Computed values

Nb₃W₁₃ (Amm2) by r²SCAN -> bare conduction-electron plasma energy E_p 6.46 eV, lowest plasmon energy 15.44 eV, −ε_1/ε_2 at 633 nm 0.05, solar-weighted absorptance of an optically thick sample 37 %, visible light transmittance of a 10 nm film 19 %, spectral width of the hyperbolic regime 0.00 eV
RbLi₂BiI₆ (R-3) by r2SCAN shifted to the HSE06 gap + SOC -> real part of the refractive index at 589 nm with the electric field perpendicular to c 2.47, c-axis refractive index at 589 nm 2.30
YPtAs (P6₃/mmc) by r²SCAN -> N_4d(E_F) of Y in states/(eV·Y atom) 0.37, N_5d(E_F) of Pt in states/(eV·Pt atom) 0.085, N_4s(E_F) of As in states/(eV·As atom) 0.010, N_4p(E_F) of As in states/(eV·As atom) 0.096
Zr₄Ru₃Pd (Pmmm) by r²SCAN -> average Bader charge of Zr 1.54 e, average Bader charge of Ru -1.58 e, average Bader charge of Pd -1.40 e
Rb₂SiF₆ (Fm-3m) by GW (G₀W₀@r2SCAN) -> computed smallest direct band-gap energy E_g,dir 12.51 eV, Z_VBM 0.83, CBM quasiparticle weight Z 0.91, computed electronic band gap E_g with SOC included 12.50 eV, computed lowest direct bandgap including spin-orbit interaction 12.50 eV
K₃Na₃CuBr₈ (C2/m) by HSE06 -> computed band gap E_g 1.87 eV
Sr₂Sb₂O₂Te₃ (C2/m) by r2SCAN+rVV10 -> magnitude of e²qQ/h at the Sb site 147 MHz, highest Sb NQR frequency 43.2 MHz, V_zz at the O nucleus 8.66 ×10²¹ V/m², asymmetry parameter η of the O EFG tensor 0.03, magnitude of e²qQ/h at the O site 5.36 MHz, highest O NQR frequency 1.61 MHz
SiSeS (Cmmm) by r2SCAN+rVV10 -> average atomic basin volume of silicon from Bader analysis 7.1 Å³, average atomic basin volume of selenium from Bader analysis 36.6 Å³, average atomic basin volume of sulfur from Bader analysis 30.5 Å³
CrP3O9 (Cc) by r2SCAN+U -> band gap pressure coefficient 63.0 meV/GPa, computed band-gap deformation potential dE_g/d ln V -4.18 eV, slope of ln(magnetic moment) vs. ln(volume) 0.01, bulk modulus 66.5 GPa
Sc₅AgZn₄ (P4/mmm) by r²SCAN -> N_3d(E_F) of Sc in states/(eV·Sc atom) 1.12, N_4d(E_F) of Ag in states/(eV·Ag atom) 0.058, N_3d(E_F) of Zn in states/(eV·Zn atom) 0.020
TaIr2 (I41/amd) by r²SCAN -> N(E_F) with SOC 0.38 per eV per atom, E_coh (SOC) 7.49 eV atom⁻¹
LaAu₄Zn₂ (I4/mmm) by r²SCAN -> lightness in the CIE L*a*b* color space 81, CIE 1976 a* coordinate 1, CIE b* 1, C* value in CIELAB color space 1
LuP₅O₁₄ (C2/c) by r²SCAN -> Lu 5d electron count per atom (filled states) 1.1, occupied Lu 5d band center relative to the valence band maximum -3.72 eV, Lu 4f electron count per atom (filled states) 14, occupied Lu 4f band center relative to the valence band maximum -1.25 eV, P 3p electron count per atom (filled states) 1.1, occupied P 3p band center relative to the valence band maximum -5.94 eV
Sc₂Pd₃Cu (P-3m1) by r²SCAN -> ratio of absorption cross-section to particle volume for a small sphere suspended in water at wavelengths of 400 to 700 nm 23 μm²/μm³, ratio of absorption cross-section to particle volume for a small sphere suspended in water at wavelengths of 700 to 1350 nm 7.7 μm²/μm³
Ni2AuGa2 (P4/mbm) by r²SCAN -> average volume per atom 13.3 Å^3/atom
TbMn2Ge2 (I4/mmm) by r²SCAN -> compression modulus 86 GPa
CoVBr6 (C2/m) by r2SCAN+U+rVV10 -> average Bader charge of Co 1.11 e, average Bader charge of V 1.73 e, average Bader charge of Br -0.47 e
Sc₂IrCu (P4/mmm) by r²SCAN -> N_3d(E_F) of Sc in states/(eV·Sc atom) 0.55, N_5d(E_F) of Ir in states/(eV·Ir atom) 0.24, N_3d(E_F) of Cu in states/(eV·Cu atom) 0.13
BaCuTaS₄ (P2₁/m) by r2SCAN+rVV10 shifted to the HSE06 gap -> refractive index extrapolated to infinite wavelength 2.46, ε_∞ 6.06, index of refraction n for 589 nm light 2.66, Δn (long-wavelength limit) 0.209, birefringence at 589 nm 0.257, optical absorption edge at 1 μm⁻¹ (direct transitions only) 2.66 eV
La₂CoInSn (P4/mmm) by r²SCAN -> average volume per atom 27.0 Å^3/atom
BaV₁₀S₁₆ (P-1) by r²SCAN -> slope of ln(magnetic moment) vs. ln(volume) 0.48, bulk modulus 61.6 GPa
LiBa4Mo2N7 (P2/c) by r²SCAN -> Ba 5p electron count per atom (filled states) 5.9, occupied Ba 5p band center relative to the valence band maximum -11.97 eV, Mo 4d electron count per atom (filled states) 4.1, occupied Mo 4d band center relative to the valence band maximum -3.26 eV, N 2p electron count per atom (filled states) 4.3, occupied N 2p band center relative to the valence band maximum -1.75 eV
Sc₂MoMn₅B₂ (P4/mbm) by r²SCAN -> average volume per atom 13.0 Å^3/atom
CuTe2Br (P21/c) by r2SCAN+rVV10 -> hole effective mass at 3° from [10−1] 1.2 mₑ, hole mass along the b-axis 1.4 mₑ, hole effective mass at 21° from [101] 2.4 mₑ
Hf₂TiC₃ (Pnma) by r²SCAN -> N(E_F) with SOC 0.12 per eV per atom, E_coh (SOC) 7.59 eV atom⁻¹
BiInTe₃ (P2₁/m) by r2SCAN+rVV10 -> band gap pressure coefficient 3.3 meV/GPa, computed band-gap deformation potential dE_g/d ln V -0.06 eV, computed dE_g^dir/d ln V 0.06 eV, bulk modulus 17.6 GPa
LuUF₆ (Fm-3m) by r2SCAN+U -> saturation magnetisation μ_0M_s 0.20 T
Ba₃ScPu₂O₉ (P3m1) by r2SCAN+U -> average atomic basin volume of barium from Bader analysis 23.8 Å³, average atomic basin volume of scandium from Bader analysis 8.3 Å³, average atomic basin volume of plutonium from Bader analysis 14.7 Å³, average atomic basin volume of oxygen from Bader analysis 14.4 Å³
CaGaSn₂ (P4/mmm) by r²SCAN -> ratio of absorption cross-section to particle volume for a small sphere suspended in water at wavelengths of 400 to 700 nm 8.4 μm²/μm³, ratio of absorption cross-section to particle volume for a small sphere suspended in water at wavelengths of 700 to 1350 nm 2.6 μm²/μm³
C₂₄H₂₆Cl₂N₄O₁₂ (P2/c) by HSE06 -> computed smallest direct band-gap energy E_g,dir 3.67 eV, computed electronic band gap E_g with SOC included 3.66 eV
CrPt₉Ga₂ (P4/mmm) by r²SCAN -> saturation magnetisation μ_0M_s 0.18 T, electron spin polarisation at ε_F 34 %
Ca₄GaSn₃ (Pmm2) by r²SCAN -> shortest Ga–Sn bond length 2.80 Å, nearest-neighbour Sn–Sn distance 2.89 Å, shortest Ca–Ga bond length 3.16 Å, shortest Ca–Sn bond length 3.23 Å